Calculated properties

AuSiAs in C2 was studied in HSE06 + SOC, where its undoped Seebeck coefficient at 600 K in the density-of-states scattering model equals 129 μV/K and its undoped Seebeck coefficient at 900 K in the density-of-states scattering model equals 77 μV/K. Within r2SCAN+rVV10, AgZnInSe3 in Cm (300 K) is found to have a 3rd-order/2nd-order force ratio in percent for thermal displacements with classical statistics of 23, a percent of heat-carrying phonon scattering due to four-phonon processes of 38 and a tunnelling contribution as a percentage of thermal conductivity of 8.